Calculated properties

| Compound | Space group | System | Method | Calculated lowest direct band-gap energy E_dir [eV] |
|---|---|---|---|---|
| HgZn2SeTe2 | #119 | - | HSE06@PBE | 0.834 |
| BiTeCl | - | nanosheet, uniaxial ε = -0.8% along the shortest lattice translation | HSE06+D3(BJ) | 2.502 |
| CaCeZr2O7 | #74 | +3% (100) biaxial strain, out-of-plane dimension fixed | PBE | 0.907 |
| InScN2 | #156 | - | GW (G0W0@LDA) | 2.325 |
| SnSiO4 | Cmmm | -3% biaxial strain in the (001) plane | HSE06@PBE | 4.587 |
| GeSi2 | I-4m2 | -1% uniaxial strain along [001] | GFN1-xTB (tight binding) | 0.524 |
| Na2HgI4 | #82 | -1% (001) biaxial strain | r2SCAN | 2.633 |
| YScIn2N4 | Cm | +4.5% shear strain between [001] and [010] | GW (G0W0@PBE) | 1.710 |